Formula, Case, Functional, Remark, Result
m-hafnium oxide, "aluminum-titanium pair (Al_{Hf}–Ti_{Hf}), charge 0, spin 1/2, about C1 symmetry, nucleus: O with 1 Al at 1.85 Å and 2 Hf at 2.03 to 2.13 Å, 2.68 Å from the atom with the most spin", DD-PBE0 on HSE06 geometries, "a lower, rearranged state exists", isotropic hyperfine parameter a for ¹⁷O -6.16 MHz; anisotropic part b of the ¹⁷O hyperfine interaction (A∥ = a_iso + 2b) -5.75 MHz; ¹⁷O quadrupolar coupling constant CQ -1.08 MHz; spin density integrated over the atom's Voronoi cell 0.031 electrons
sapphire (alumina), "chlorine-gallium pair (Cl_{O}–Ga_{Al}), charge 0, spin 1/2, about C1 symmetry, nucleus: O with 3 Al at 1.81 to 1.90 Å and 1 Ga at 2.03 Å, 2.03 Å from the atom with the most spin", HSE06 hybrid DFT, this charge is never the stable one, isotropic hyperfine parameter a for ¹⁷O -152 MHz; anisotropic part b of the ¹⁷O hyperfine interaction (A∥ = a_iso + 2b) -18.2 MHz; spin density integrated over the atom's Voronoi cell 0.116 electrons; Ns↑ − Ns↓ in the atom's PAW sphere 0.016 electrons; local p-channel spin population (PAW-sphere projection) 0.085 electrons